MnBaPF (space group P4/nmm, tetragonal), gap: HSE06, wavelength: 248, thickness: 500; r²SCAN with independent particles and HSE06's gap, where absorption reaches 1 per μm; E(α = 1 μm⁻¹) 1.91 eV
Bi$_2$O$_6$S (space group C2/c, monoclinic); r²SCAN; ρ$_{calc}$ 7.68 g/cc; E$_{hull}$ (compound itself excluded from the hull) -44 meV atom⁻¹; E$_{coh}$ per atom 4.21 eV per atom
InCa$_2$N (space group Cmcm, orthorhombic); r²SCAN+rVV10, for the best-conducting or the mean polarisation (remark: above a zero of ε1 at 0.43 eV that is too damped to count); lowest plasmon energy for the electric field along the most conductive direction or averaged over directions 11.17 eV
ScMoSi (space group Pnma); r²SCAN; incompressibility 150 GPa